{"compound": "clean (111) facet of Cu", "system": "reaction OctSH → C8H17S* + H* (by S-H scission; OctSH = 1-octanethiol), 1.48 nm² cell, gas at 10 Pa", "method": "transition-state theory on r2SCAN+rVV10", "remark": "this method missed its lab check on sticking probabilities; assumes that the H is carried off", "common logarithm of the net per-site reaction rate in s⁻¹ at 150 °C, competition from other reactions ignored": 4.3, "common logarithm of the net per-site reaction rate in s⁻¹ at 250 °C, competition from other reactions ignored": 4.3, "common logarithm of the net per-site reaction rate in s⁻¹ at 350 °C, competition from other reactions ignored": 4.2, "common logarithm of the net per-site reaction rate in s⁻¹ at 450 °C, competition from other reactions ignored": 4.2}
{"compound": "SiClI3 surface species on a CoSi2(111) slab with silicon termination", "method": "r2SCAN+rVV10//rev-vdW-DF2", "remark": "the same calculation in rev-vdW-DF2 missed its lab check on binding energies", "ΔG of adsorption at 200 °C and a pressure of 10 Pa, harmonic adsorbate model [eV]": 0.67, "ΔG of adsorption at 300 °C and a pressure of 10 Pa, harmonic adsorbate model [eV]": 0.94, "ΔG of adsorption at 400 °C and a pressure of 10 Pa, harmonic adsorbate model [eV]": 1.21}
{"compound": "gaseous Ni(CO)(CNMe)", "system": "name: carbonyl(methyl isocyanide)nickel", "method": "binary-encounter-Bethe (BEB) theory on Hartree-Fock orbitals with an ωB97M-V threshold", "remark": "not checked against measurements; its ionization threshold is unsure; Hartree-Fock's electronic state may differ from DFT's", "total electron ionization cross section at 50 eV [Å²]": 10.7, "total electron ionization cross section at 70 eV [Å²]": 12.0, "total electron ionization cross section at 100 eV [Å²]": 12.4, "total electron ionization cross section at 200 eV [Å²]": 10.9, "total electron ionization cross section at 500 eV [Å²]": 7.17, "total electron ionization cross section at 1000 eV [Å²]": 4.58}
{"compound": "pair of neutral S and Ru atoms in vacuum", "system": "lowest electronic state found, relative to the separate atoms", "method": "scalar-relativistic CCSD(T)", "remark": "not checked against measurements", "pair interaction energy at an interatomic distance of 0.7 Å [eV]": 450.7, "pair interaction energy at an interatomic distance of 0.9 Å [eV]": 169.6, "pair interaction energy at an interatomic distance of 1 Å [eV]": 101.9, "pair interaction energy at an interatomic distance of 1.1 Å [eV]": 61.78, "pair interaction energy at an interatomic distance of 1.2 Å [eV]": 37.05, "pair interaction energy at an interatomic distance of 1.3 Å [eV]": 21.21}
{"compound": "OH-terminated α-cristobalite SiO2(101) bearing 4.9 single Si–OH groups per square nanometer", "system": "C atom (in C7H15N2, which has no bond to the surface; bonded to 3 H and C; one of 2 alike) of reacted N,N'-dimethyl-2,4-pentanediimine (enamine) (turned into C7H15N2 (with H from the slab, with no bond to the surface)), coverage 0.61 per nm²", "method": "HSE06 ΔSCF on r2SCAN+rVV10 geometries", "remark": "its lab check passed, but had no case like this; other products may be lower", "C 1s BE (vs. E_vac of the adsorbate-free surface, one-point calibration to experiment) [eV]": 291.22}
{"compound": "the gas-phase reaction Ni(CH2CHCH2)2 → NiH(CH2CHCH2) + CH2CCH2", "method": "optB88-vdW//PBE0-D3(BJ)", "remark": "not checked against measurements", "298 K enthalpy of reaction [kJ mol⁻¹]": 290.6}
{"compound": "NbP", "space_group": "I41md", "system": "free-standing 0.5 nm thick (100) film, 3 atomic layers", "method": "PBEsol on rescaled r2SCAN geometries", "remark": "functionals differ widely on its moments", "maximum atomic magnetic moment [μ_B]": 0.24, "lowest signed atom-resolved magnetic moment (positive along the largest moment) [μ_B]": -0.01, "sum of local magnetic moments per 12-atom cell [μ_B]": 0.50}
{"compound": "GeTe", "space_group": "No. 160", "system": "polar rhombohedral structure, in tension along [0001], other stresses relaxed", "method": "r2SCAN", "strain perpendicular to both the pulling direction and [2-1-10] at 1% axial extension [%]": -0.2, "strain perpendicular to both the pulling direction and [2-1-10] at 2.5% axial extension [%]": -0.4, "strain perpendicular to both the pulling direction and [2-1-10] at 5% axial extension [%]": -0.7, "strain perpendicular to both the pulling direction and [2-1-10] at 6.2% axial extension [%]": -0.9, "strain perpendicular to both the pulling direction and [2-1-10] at 6.9% axial extension [%]": -1.0, "strain perpendicular to both the pulling direction and [2-1-10] at 7.5% axial extension [%]": -1.1}